1. Mo1 Nb1 Pt1 Ti1 (F4̄3m), on the lattice of TiNbMoCo: HSE mean density of states in a window of roughly ±0.2 eV centred on E_F 0.682 states/eV per atom, ⟨v_F⟩ 4.144 10⁵ m/s